non-crystalline Ge15In7Se78 was studied in r2SCAN with HSE06's shift (remark: a learned potential made the glass), where its refractive index (1550 nm) equals 2.636.
Within r2SCAN with HSE06's shift, non-crystalline As44Ga20Se36 (remark: a learned potential made the glass) is found to have a refractive index (1550 nm) of 3.150.
non-crystalline As43Si26Te31 was studied in r2SCAN with HSE06's shift (remark: a learned potential made the glass), where its refractive index (1550 nm) equals 3.344.
Within r2SCAN with HSE06's shift, non-crystalline Ge18Se38Te44 (remark: a learned potential made the glass) is found to have a refractive index (1550 nm) of 3.478.
amorphous Sb44Te56 was studied in r2SCAN with HSE06's shift (remark: a learned potential made the glass), where its refractive index (1550 nm) equals 5.366.
Within r2SCAN with HSE06's shift, non-crystalline Sb40Se36Te24 (remark: a learned potential made the glass) is found to have a refractive index (1550 nm) of 3.918.
Within r2SCAN with HSE06's shift, non-crystalline Ag17Ge50S21Se12 (remark: a learned potential made the glass) is found to have a refractive index (1550 nm) of 4.657.
amorphous Sb34Te66 was studied in r2SCAN with HSE06's shift (remark: a learned potential made the glass), where its refractive index (1550 nm) equals 5.116.
Within r2SCAN with HSE06's shift, non-crystalline In18Te82 (remark: a learned potential made the glass) is found to have a refractive index (1550 nm) of 4.503.
amorphous Ge29Si19Se52 was studied in r2SCAN with HSE06's shift (remark: a learned potential made the glass), where its refractive index (1550 nm) equals 2.898.
amorphous Sb55Ge8S37 was studied in r2SCAN with HSE06's shift (remark: a learned potential made the glass), where its refractive index (1550 nm) equals 4.119.
amorphous As22Sb22Te32Se24 was studied in r2SCAN with HSE06's shift (remark: a learned potential made the glass), where its refractive index (1550 nm) equals 4.158.
Within r2SCAN with HSE06's shift, non-crystalline Ge26Sb35Se39 (remark: a learned potential made the glass) is found to have a refractive index (1550 nm) of 4.176.
non-crystalline As13Ge21Se66 was studied in r2SCAN with HSE06's shift (remark: a learned potential made the glass), where its refractive index (1550 nm) equals 2.521.
Within r2SCAN with HSE06's shift, non-crystalline Ge29S19Sb30Te22 (remark: a learned potential made the glass) is found to have a refractive index (1550 nm) of 4.467.
amorphous As40Se43Te17 was studied in r2SCAN with HSE06's shift (remark: a learned potential made the glass), where its refractive index (1550 nm) equals 3.187.